Simulation summary

C in an interstitial position in cubic AlSb was studied in DFT-HSE06 (remark: a lower state may be missing; spin-orbit coupling matters here, and is left out; this method missed its lab check), where its transition level above valence band (+1/0) equals 0.21 eV and its transition level below conduction band (+1/0) equals 1.54 eV.
An O atom (neighbours Ga at 1.83 Å (which has 4 O), Ga at 1.88 Å (4 O), Ga at 1.94 Å (3 O); 2.7 Å from the defect) at an O vacancy (charge +1; the missing O was bonded to 3 Ga; nearest metals Ga at 1.8 Å, Ga at 1.9 Å, Ga at 2.9 Å, Zn at 3.7 Å and Ga at 3.7 Å) in amorphous Ga-Zn oxide (Ga:Zn = 5:1) was studied in LAK on r2SCAN geometries (remark: not checked against measurements; a learned potential made the glass; this form is never the stable one in HSE06), where its isotropic ¹⁷O hyperfine coupling equals -93.0 MHz, its principal ¹⁷O hyperfine value (smallest in size) equals -84.0 MHz, its principal ¹⁷O hyperfine value (middle in size) equals -84.0 MHz and its principal ¹⁷O hyperfine value (largest in size) equals -110 MHz.
The reaction HfCp(NMe2)3 → Hf(C5H5)(NMe2)2* + NMe2* (HfCp(NMe2)3 = (cyclopentadienyl)tris(dimethylamido)hafnium) on bare Mo(110) (1.12 nm² cell) was studied in r2SCAN+rVV10 (remark: this method missed its lab check on barriers; crowded by its periodic images), where its activation barrier (from the adsorbed state) equals 0.53 eV and its transition-state energy (relative to the separated reactants) equals -2.79 eV.
Within transition-state theory on r2SCAN+rVV10, the reaction [C4H10O3P]H* + Hf(OtBu)4 → [C4H10O3P]Hf(OtBu)3* + tBuOH (Hf(OtBu)4 = tetrakis(tert-butoxo)hafnium) at a full inhibitor layer of butylphosphonic acid (bound by BuPO3H2 → PC4H10O3* + ½ H2; 5.7 per nm²) on clean Ru(0001) surface (supercell area 1.57 nm², p_gas = 10 Pa) (remark: not checked against measurements; from a constrained structure, not a true saddle; its electronic state is in doubt; the reference layer relaxed to a lower form; with estimated vibrations) is found to have a Arrhenius activation energy of the reaction from the adsorbed state (250 °C) of 4.89 eV, a log10 of the prefactor of the reaction from the adsorbed state in s⁻¹ (250 °C) of 11.8, a log10 of the rate constant of the reaction from the adsorbed state in s⁻¹ (250 °C) of -35.3 and a log10 of the reaction probability per collision (250 °C) of -48.7.
P at the O position in ordered Hf0.5Zr0.5O2 in Cmmm, #65 (4g site, 1 × Hf + 2 × Zr at avg. 2.10 Å) was studied in DFT-r2SCAN, where its Bader charge of the P atom (defect charge +5) equals 2.33 e, its Bader charge of the P atom (defect charge +3) equals 1.06 e and its Bader charge of the P atom (defect charge -1) equals -1.41 e.
Within a collision-limit estimate on CCSD(T)//PBE0-D3(BJ), the gas-phase reaction IrCp(C2Me2)(CO) → IrCp(CO) + butyne (C2Me2: 2-butyne, butyne: 2-butyne) (remark: not checked against measurements; a ground state's spin is unsure) is found to have a log10 of an upper bound on the high-pressure rate constant in s⁻¹ (200 °C) of -7.4, a log10 of an upper bound on the high-pressure rate constant in s⁻¹ (300 °C) of -2.7 and a log10 of an upper bound on the high-pressure rate constant in s⁻¹ (400 °C) of 0.6.
Within transition-state theory with Eckart tunneling on PW6B95-D3(BJ)//ωB97X-D3(BJ), the gas-phase reaction HfCp2Cl2 + cyclo[NHSiH2NHSiH2] → Hf(NHSiH2NHSiH2(cyclo[CHCHCHCHCH]))CpCl2 (second reactant: a molecular model of a silazane ring of two Si; surface modeled: silicon nitride) (remark: not checked against measurements; a structure keeps a stray imaginary mode) is found to have a log10 of the rate constant in cm³ molecule⁻¹ s⁻¹ (100 °C, high-pressure limit) of -30.0, a log10 of the rate constant in cm³ molecule⁻¹ s⁻¹ (200 °C, high-pressure limit) of -27.0, a log10 of the rate constant in cm³ molecule⁻¹ s⁻¹ (300 °C, high-pressure limit) of -25.1 and a log10 of the rate constant in cm³ molecule⁻¹ s⁻¹ (400 °C, high-pressure limit) of -23.7.
Within rev-vdW-DF2, the reaction MoF* + H* → Mo* + HF* on Si-terminated Mo3Si(110) (remark: the saddle is only one stage's, and another may be higher; DFT didn't follow the whole path) is found to have a Mo-F distance in the transition state (breaking bond) of 2.16 Å, a F-H distance in the transition state (forming bond) of 1.21 Å, a magnitude of the transition state's imaginary frequency (rigid slab) of 1062 cm-1, a net Bader charge on the adsorbate in the transition state of 0.07 e and a zero-point correction to the forward barrier of -0.08 eV.
Ca-doped antipolar orthorhombic Pbca HfO2 with 3.12% Ca on the cation sites and 1.56% charge-compensating O vacancies on the O sites (film constrained in plane to the (001) net of the polar phase, biaxially strained by +3%, own lowest-energy orientation, alloy modeled by one Hf31CaO63 SQS) was studied in DFT (LDA) (remark: not checked against measurements), where its shortest edge of the pseudocubic cell equals 4.838 Å, its middle edge of the pseudocubic cell equals 5.130 Å and its longest edge of the pseudocubic cell equals 5.341 Å.
Within DD-r2SCAN, Na in an interstitial position in α-quartz SiO2 (net magnetization 1 μB (q = 0), 0 μB (q = -1), metastable geometry for q = -1) (remark: one charge is never the lowest (negative U); one vibration describes it poorly; such barriers missed their lab check, and real ones can be far lower) is found to have a classical capture barrier from the configuration-coordinate curves (electron capture at charge 0) of 0.00 eV and a Marcus capture barrier (electron capture at charge 0) of 0.08 eV.
An O atom (bonded to 3 In and 1 Ga; 3.85 Å from the defect) at an O vacancy holding one H (charge -1; as H on metal; the missing O was bonded to 1 In, 1 Ga and 2 Zn; nearest metals Zn at 1.8 Å, In at 2.0 Å, Ga at 2.2 Å, Zn at 2.3 Å and In at 3.4 Å) in amorphous phase of InGaZnO4 (270 K/ps quench) was studied in DFT-r2SCAN (remark: such values missed their lab check; a learned potential made the glass; it may ionize in a larger cell; metals trap two of the electrons, and in HSE06 such forms are almost never as stable as charge +1; includes a lasting rearrangement of the glass; the sign means little, as η is near 1), where its quadrupole coupling C_Q of ¹⁷O equals 2.73 MHz and its field-gradient asymmetry η equals 0.92.
Within r2SCAN+rVV10//rev-vdW-DF2, AlH2(CH2CHCH2)* on Al/Ni-terminated NiAl(110) (remark: the same calculation in rev-vdW-DF2 missed its lab check) is found to have an adsorption energy (negative if bound) of -2.45 eV and a formation energy (against Al(s), CH4(g) and H2(g)) of 2.06 eV.
V_O in a-In-Ga-O (In:Ga = 1:1) (independent structural model 6 with 180 atoms) was studied in r2SCAN + transition-state theory (remark: a learned potential made the glass; not checked against measurements), where its log10 of the defect's diffusivity in cm²/s (charge +2, at 100 °C) equals -18.1, its log10 of the defect's diffusivity in cm²/s (charge +2, at 200 °C) equals -14.8, its log10 of the defect's diffusivity in cm²/s (charge +2, at 300 °C) equals -12.7 and its log10 of the defect's diffusivity in cm²/s (charge +2, at 400 °C) equals -11.3.
the gas-phase reaction SiCl3(NiPr2) → SiCl3(NHiPr) + propene was studied in transition-state theory on ωB97M-V//PBE0-D3(BJ) (remark: not checked against measurements), where its log10 of the high-pressure rate constant in s⁻¹ (200 °C) equals -17.8, its log10 of the high-pressure rate constant in s⁻¹ (300 °C) equals -12.3 and its log10 of the high-pressure rate constant in s⁻¹ (400 °C) equals -8.4.
beta-Si3N4 was studied in HSE06 (as a correction to r2SCAN forces), where its lattice constant a equals 7.598 Å and its lattice constant c equals 2.902 Å. Measurements on it find a = 7.607, c = 2.91 Å (β, ceramic, sintered with BeO addition, X-ray diffraction).
Mg-doped monoclinic HfO2 (P21/c) with Mg on 3.12% of cation sites and charge-compensating vacancies on 1.56% of O sites (film constrained in plane to the (001) net of the polar phase, biaxially strained by -2%, own lowest-energy orientation, alloy modeled by one Hf31MgO63 SQS) was studied in r2SCAN+rVV10, where its monoclinic angle equals 98.1 degrees, its volume per cation site equals 33.21 Å³ and its mean in-plane stress (positive if tensile) equals -10.0 GPa.